Calculated properties

crystal	symmetry	system	functional	mean atomic volume [A^3/atom]
tetragonal Cu2CrS4	No. 121	at 4 gigapascals	rVV10	18.1